Ga2BeI4 (10-1) (space group #4), against: Si
functional: r2SCAN+rVV10
semi-local DFT ionization potential (IP): 5.60 eV
χ (semilocal DFT): 3.00 eV

Zr2N2ClF (0001) (space group #164)
functional: r2SCAN+rVV10
semi-local DFT ionization potential (IP): 6.90 eV
χ (semilocal DFT): 4.62 eV

wurtsalt ZnZrN2 (space group P3m1), (11-20) surface
functional: r2SCAN+rVV10
semi-local DFT ionization potential (IP): 4.36 eV
χ (semilocal DFT): 1.84 eV

AsOCl (space group P4/nmm), (001) surface
functional: r2SCAN+rVV10
semi-local DFT ionization potential (IP): 7.87 eV
χ (semilocal DFT): 5.90 eV

Bi4TlO4Cl7 (010) (space group #20)
functional: r2SCAN+rVV10
semi-local DFT ionization potential (IP): 7.62 eV
χ (semilocal DFT): 5.49 eV

Tl3SbO3 (010) (space group #14)
functional: r2SCAN+rVV10
semi-local DFT ionization potential (IP): 4.90 eV
χ (semilocal DFT): 2.94 eV

α-InI3O9 (10-10)
functional: r2SCAN+rVV10
semi-local DFT ionization potential (IP): 7.73 eV
χ (semilocal DFT): 3.65 eV

MgAg2F4 (001) (space group #139)
functional: r2SCAN+rVV10
semi-local DFT ionization potential (IP): 6.66 eV
χ (semilocal DFT): 4.80 eV

BiICl2 (space group P-1), (001) surface, against: InP
functional: r2SCAN+rVV10
semi-local DFT ionization potential (IP): 7.10 eV
χ (semilocal DFT): 4.12 eV

YOBr (001) (space group #129)
functional: r2SCAN+rVV10
semi-local DFT ionization potential (IP): 7.38 eV
χ (semilocal DFT): 2.48 eV

Si2O3Cl2 (space group C2), (001) surface
functional: r2SCAN+rVV10
semi-local DFT ionization potential (IP): 8.50 eV
χ (semilocal DFT): 2.10 eV

Tl3IBr2 (110) (space group #123)
functional: r2SCAN+rVV10
semi-local DFT ionization potential (IP): 5.72 eV
χ (semilocal DFT): 3.60 eV

CuAlTeSe (space group I212121), (101) surface
functional: r2SCAN+rVV10
semi-local DFT ionization potential (IP): 5.20 eV
χ (semilocal DFT): 3.92 eV

WSeBr (space group F-43m), (100) surface
functional: r²SCAN
semi-local DFT ionization potential (IP): 4.98 eV
χ (semilocal DFT): 3.77 eV

ZrS2Br2 (001) (space group #2)
functional: r2SCAN+rVV10
semi-local DFT ionization potential (IP): 6.15 eV
χ (semilocal DFT): 4.57 eV

V2UO8 (001) (space group #12)
functional: r2SCAN+rVV10
semi-local DFT ionization potential (IP): 8.54 eV
χ (semilocal DFT): 6.66 eV

TiBeN2 (0001) (space group #164)
functional: r2SCAN+rVV10
semi-local DFT ionization potential (IP): 7.81 eV
χ (semilocal DFT): 5.13 eV

ZnThTeO6 (space group P312), (11-20) surface
functional: r2SCAN+rVV10
semi-local DFT ionization potential (IP): 7.45 eV
χ (semilocal DFT): 3.95 eV

MgPb2TeO6 (11-20) (space group #148)
functional: r2SCAN+rVV10
semi-local DFT ionization potential (IP): 6.14 eV
χ (semilocal DFT): 2.88 eV

ordered K0.5Li0.5SbO3 (11-20) (space group #146)
functional: r2SCAN+rVV10
semi-local DFT ionization potential (IP): 6.46 eV
χ (semilocal DFT): 4.74 eV

GaZnAsI (0001) (space group #164)
functional: r2SCAN+rVV10
semi-local DFT ionization potential (IP): 4.04 eV
χ (semilocal DFT): 3.00 eV

NpLiO4 (100) (space group #65)
functional: r2SCAN+rVV10
semi-local DFT ionization potential (IP): 7.27 eV
χ (semilocal DFT): 6.10 eV

Cu2Tl2GeS4 (100) (space group #68)
functional: r2SCAN+rVV10
semi-local DFT ionization potential (IP): 3.85 eV
χ (semilocal DFT): 2.95 eV

TiZnF6 (01-12) (space group #148)
functional: r2SCAN+rVV10
semi-local DFT ionization potential (IP): 9.93 eV
χ (semilocal DFT): 5.38 eV